First-principles data

Task: estimate the r2SCAN on HSE06 geometries result for O on C's site next to a vacancy of Si in 4H-SiC in P63mc (4H polytype, charge +1, spin 3/2, on the hexagonal site of C and the quasi-cubic site of Si, about Cs symmetry) (remark: a state with opposed spins is lower; not HSE06's ground state).
Answer: total spin-up minus spin-down population of the C atoms 2.83 electrons, total spin-up minus spin-down population of the O atoms 0.02 electrons and total spin-up minus spin-down population of the Si atoms 0.15 electrons